Calculated properties

underdense amorphous InGaZnO4 of density 5.24 g/cm³, metal atom (of those within 4 Å) whose 1s level changes most at an O vacancy (charge +2) | HSE06 on r²SCAN geometries (remark: such values missed their lab check, which had only other elements; a learned potential made the glass; some sites aren't minima in HSE06; some sites include a lasting rearrangement of the glass) | average magnitude of C_Q = e²qQ/h for ¹¹⁵In over 6 sites where the species is In: 392 MHz | lowest absolute value of C_Q(¹¹⁵In) across 6 sites occupied by indium: 282 MHz | magnitude of the ¹¹⁵In NQCC C_Q, highest of 6 In-occupied sites: 703 MHz | site-to-site variation in the absolute ¹¹⁵In quadrupole coupling constant C_Q (1σ, 6 indium sites): 158 MHz